DFT results

Compound & Space group & Theory & Calculated band gap [eV] \\
\hline
BaSrSnBiO6 & F-43m & PBEsol & 0.00 \\